Simulation summary

When tetragonal TiCo4Ni4 (I4/mmm, tetragonal) is calculated with DFT-r2SCAN (remark: doubtful: it includes the strain energy of another functional's geometry), the energy of mixing from TiNi8 and TiCo8 in the I4/mmm structure is 23.46 meV/atom.